Calculated properties

Formula; Space group; Method; Remark; Top optical phonon [cm⁻¹]
ordered Al0.5In0.5S; R-3m, No. 166; r2SCAN meta-GGA; without LO-TO splitting; 392